When La<sub>2</sub>CuZn<sub>4</sub>Al<sub>3</sub> (P-4m2, no. 115) is calculated with HSE12, the average DOS within approximately ±0.4 eV of the Fermi level is 0.367 states/eV per atom.

We ran PBEsol on Cu substituting for Ni (site 2 of 7) in PdNi7Ge4 (Pm) (1 in 14) and found that its average DOS within approximately ±0.4 eV of the Fermi level is 0.462 states/eV per atom.